Within r2SCAN ΔSCF, an O atom (neighbours Zn at 1.94 Å (which has 4 O), Zn at 1.98 Å (4 O), In at 2.04 Å (5 O); 3.44 Å from the defect) at interstitial H (charge -1; as H on metal; nearest metals Zn at 1.7 Å, In at 1.9 Å, Zn at 2.8 Å, Zn at 3.0 Å and Zn at 3.4 Å) in amorphous In-Zn-O with In:Zn = 2:1 (remark: not checked against measurements; a learned potential made the glass; usually not the lowest form at this charge; includes a lasting rearrangement of the glass; without the cell's charged background, about 0.2 eV higher per unit of positive charge) is found to have a ΔE_B(O 1s) with respect to the pristine-film O average of -0.10 eV.
An O atom (bonded to 1 Si at 1.59 Å and 1 Sb at 1.94 Å with an angle of 142°; bonded to the added Sb; 4.8 Å into the amorphous SiO2 from the interface at the Si face (0001) of 4H-SiC) at a Si dangling bond (backed by three O) with Sb in place of the Si (charge 0; 4.8 Å into the amorphous SiO2 from the interface at the Si face (0001) of 4H-SiC) in a stack of SiO2 on the polar planes of SiC (4H polytype) was studied in r2SCAN ΔSCF on HSE06 geometries (remark: atoms' shifts narrowly missed their lab check; one small model of the interface), where its O 1s binding energy shift with respect to the same atom without the defect equals -0.96 eV.